Calculated properties

compound	symmetry	functional	remark	result
cubic Ho$_4$RhIn	No. 216	r2SCAN	-	density of states at the Fermi level 0.46 per eV per atom
orthorhombic YZn$_{10}$Al$_2$	No. 69	r2SCAN	-	E$_f$ -0.19 eV/atom
tetragonal YOAt	No. 129	r2SCAN+rVV10	-	distance to the convex hull 0.0 meV/atom; mass per unit volume 7.02 g/cm^3; ΔH$_f$ (incl. SOC) -2.836 eV/atom
monoclinic Y$_4$COS$_2$	No. 10	r2SCAN	-	number of electrons in occupied 4d states per Y atom 1.8; centroid of the occupied Y 4d PDOS (E$_F$ = 0) -3.54 eV; number of electrons in occupied 2p states per C atom 3.4; centroid of the occupied C 2p PDOS (E$_F$ = 0) -2.48 eV; number of electrons in occupied 2p states per O atom 4.9; centroid of the occupied O 2p PDOS (E$_F$ = 0) -5.85 eV
orthorhombic SrYCr$_2$O$_8$	No. 22	r2SCAN+U	-	bulk modulus B$_0$ 107 GPa
cubic Rh$_2$NiSi	No. 225	r2SCAN	-	perceptual lightness L* 79; CIELAB a* (+ red, − green) -1; CIE b* 1; CIELAB chroma C* 2
monoclinic PbIn$_2$I$_2$Cl$_2$	No. 12	r2SCAN+rVV10 shifted to the HSE06 gap	-	n$_b$(589 nm) 2.58; refractive index (589 nm, 6° from c) 2.62; refractive index nearly perpendicular to (100) at a wavelength of 589 nm 3.24
monoclinic V$_3$Se$_4$	No. 12	HSE06	-	m$_e$* (lightest direction) 0.34 m₀; maximum electron effective mass m*$_e$,max over all directions 1.9 m₀; electron effective mass for density of states calculations 1.3 m₀; N$_c$ at 300 K 3.9e+19 cm^-3
CaScSb	P4/nmm	r2SCAN+rVV10	metallic, and in good metals electrons carry most of the heat	bulk-to-shear modulus ratio 1.49; longitudinal sound velocity v$_L$ 4.89 km s⁻¹; shear-wave speed c$_s$ 2.91 km s⁻¹; Debye-averaged speed of sound 3.22 km s⁻¹; Θ$_D$ 320 K; minimum lattice thermal conductivity κ$_{min}$ 0.66 W/(m·K)
Ca10InNb5O24	P1	r2SCAN+SOC	-	magnitude of the valence-band spin splitting 0.00 meV; spin splitting of the conduction band 0.00 meV; conduction-band spin-splitting coefficient α 0.08 eV Å
triclinic C$_6$H$_2$O$_2$N$_2$Cl$_2$	No. 2	r2SCAN+rVV10	-	average Bader charge of C 0.24 e; average Bader charge of H 0.11 e; average Bader charge of O -0.40 e; average Bader charge of N -0.25 e; average Bader charge of Cl -0.18 e
rhombohedral gadolinium scandate (GdScO$_3$)	No. 148	HSE06	-	computed band gap 5.99 eV